Simulation summary

Task: estimate the HSE06 result for a neutral missing O atom (V_O) in MnPbTeO6 (space group P312) (27-atom cell) (remark: not the ground state).
Answer: calculated width of the largest electronic gap close to EF 1.454 eV, calculated E_LUMO − E_HOMO 1.454 eV, total spin magnetic moment of the cell 9 μB and maximum spin magnetic moment on a single atom 2.820 μB

Q: What does SevenNet-l3i5+D3(BJ) (machine-learned potential) give for a neutral F interstitial in Cd2Sn3ZnO6 (space group Cm) (24-atom cell, from the pure elements)?
A: The energy of formation is -3.7 eV.

Task: estimate the MGGAC result for a (110) slab of B2 USb (10.4 Å film).
Answer: calculated energy band gap 0.0 eV
As measured, bulk USb (NaCl type, Fm-3m) has a band gap of 0 eV (metallic, no gap).

Task: estimate the BEEF-vdW result for a sheet of VSnS4 (space group Pmn21) (2 layers) (remark: doubtful: the cells may differ in a second way, such as a distortion that only some of them made, so their differences needn't come from the stated change).
Answer: E_vac − EF 6.4 eV

Task: estimate the vdW-DF2 result for a neutral Cu vacancy in Y2Rh3Cu (space group R-3m) (24-atom cell).
Answer: electronic density of states near the Fermi level (within about 0.4 eV) 0.816 states/eV per atom

Task: estimate the r2SCAN result for Hf substituting for Sc (next to 5 Sb and 1 Te) in Sc4Sb3Te (space group Cmmm) (1 in 16).
Answer: substitution energy E_sub 1.5 eV

Q: What does HISS give for a (0001) slab of Au3Sn3Bi (space group R-3) (12.1 Å film)?
A: The electronic density of states near the Fermi level (within about 0.2 eV) is 0.506 states/eV per atom.

Task: estimate the LC-ωPBE result for BeZn2Hg2Te5 (space group Pm).
Answer: strong-absorption onset (α = 10 μm⁻¹) 6.301 eV, R at 589 nm 14.47 %, real part of the complex refractive index at 589 nm 2.228, extinction coefficient k at 589 nm 0.000, real part of the complex refractive index at 193 nm 3.188 and extinction coefficient k at 193 nm 0.257

Task: estimate the r²SCAN+rVV10 result for Ta incorporated on the Mg sublattice (Ta_Mg) (3-fold site) in low-pressure Mg3BN3 (1 in 24).
Answer: substitution energy E_sub 2.7 eV

Q: What does r²SCAN+SOC give for the (101) surface of WMo8 (space group I4/mmm) (8.9 Å film) (remark: doubtful: it includes the strain energy of another functional's geometry)?
A: The surface energy γ is 3.5 J/m².

Q: What does PBEsol give for Cd incorporated on the Ga sublattice (Cd_Ga) in Sr5Au2Ga (space group Fmmm) (1 in 4)?
A: The electronic density of states near the Fermi level (within about 0.4 eV) is 0.784 states/eV per atom.

Task: estimate the r²SCAN+D3(BJ)-ATM+SOC result for LiCaGaF6 (space group P312).
Answer: volume per atom 12 Å³ per atom

Q: What does r2SCAN give for a neutral Ge vacancy in RhAl6Ge2 (space group P31m) (54-atom cell)?
A: The electronic density of states near the Fermi level (within about 0.4 eV) is 0.237 states/eV per atom.

Task: estimate the r²SCAN+rVV10 result for the (010) surface of Ca2MnO4 (space group Pbam) (9.2 Å film).
Answer: electron affinity (EA) 2.9 eV

Q: What does PET-OMat-S (machine-learned potential) give for ScAl3As4S16 (space group I-4)?
A: The volume per atom is 26 Å³ per atom.

Task: estimate the PBEsol result for neutral interstitial N (N_i) in Mg3AgIn12 (space group P4/mmm) (32-atom cell).
Answer: electronic density of states near the Fermi level (within about 0.4 eV) 0.405 states/eV per atom

Task: estimate the r2SCAN result for a (10-10) slab of Mg3Sc3CuGe2 (space group P-62m) (12.1 Å film).
Answer: surface energy γ 1.3 J/m²

Q: What does AM05 give for W incorporated on the Nb sublattice (W_Nb) in NbCo4Ni (space group F-43m) (1 in 4) (remark: doubtful: it includes the strain energy of another functional's geometry)?
A: The substitution energy E_sub is 0.9 eV.

Q: What does r2SCAN give for a (0001) slab of Ir (space group R-3m) (13.3 Å film)?
A: The E_vac − EF is 5.5 eV.
In experiments on Ir (Fm-3m), the work function is 5.3 eV (clean surface in vacuum).

Q: What does r2SCAN give for Sc4Pt2AgCu (space group R-3m)?
A: The lattice constant a is 4.662 angstrom and the c lattice constant is 22.88 angstrom.

Q: What does SevenNet-l3i5 (machine-learned potential) give for neutral interstitial N (N_i) in BaLaTi2O6 (space group P4/mmm) (30-atom cell, from the pure elements)?
A: The energy of formation is 2.4 eV.

Q: What does LAK give for PbZnSe2 (space group P63mc)?
A: The calculated width of the largest electronic gap close to EF is 1.101 eV and the calculated E_LUMO − E_HOMO is 1.101 eV.

Task: estimate the r²SCAN+D3(BJ) result for a (110) slab of CrB-type YGe (space group Cmcm) (11.8 Å film).
Answer: electronic density of states near the Fermi level (within about 0.2 eV) 0.642 states/eV per atom

Q: What does HSE06 give for Te incorporated on the I sublattice (Te_I) (site 1 of 4) in Rb2FeI4 (space group P21) (1 in 16)?
A: The calculated width of the largest electronic gap close to EF is 2.345 eV, the calculated E_LUMO − E_HOMO is 2.345 eV, the total spin magnetic moment of the cell is 17 μB and the maximum spin magnetic moment on a single atom is 3.822 μB.